## vapor-phase exchange reaction [Ti(N(CH3)2)4] + SiH2Cl2 → [TiH(N(CH3)2)3] + SiHCl2N(CH3)2
ωB97M-V//ωB97X-D3(BJ) results
remark: not checked against measurements
enthalpy of the singlet transition state for step 1 of 2 relative to the separated reactants at 298 K: -5.0 kJ mol⁻¹

## metathesis reaction SnCl2 + SiF4 → SnClF + SiClF3 in the gas phase
r2SCAN-D4//ωB97X-D3(BJ) results
remark: not checked against measurements
enthalpy of the singlet transition state for step 1 of 2 relative to the separated reactants at 298 K: 45.6 kJ mol⁻¹

## gas-phase reaction MoH2Cp2 + Si(CH3)(OSiH3)3 → MoH2(CH3)Cp + Si(OSiH3)3(cyclo[CHCHCHCHCH]), second reactant: a molecular model of a methyl; surface modeled: a low-k organosilicate
PW6B95-D3(BJ)//ωB97X-D3(BJ) results
remark: not checked against measurements
enthalpy of the singlet transition state for step 2 of 2 relative to the separated reactants at 298 K: 290.3 kJ mol⁻¹

## metathesis reaction RhF6 + SiCl4 → RhClF5 + SiCl3F in the gas phase
ωB97M-V//ωB97X-D3(BJ) results
remark: not checked against measurements
quartet-path TS enthalpy at 298 K, elementary step 1 of 2, from separated reactants: -66.2 kJ mol⁻¹